First-principles data

At the SevenNet-l3i5 (machine-learned potential) level, Sn₂GeSiO₈ in Cmm2 (remark: without LO-TO splitting) shows a highest zone-center phonon of 794 cm⁻¹.